Computed values

According to RPBE, LiMgPdSn (F-43m) has an E_ads(C) − E_ads(CH3) (RPBE) of 3.01 eV.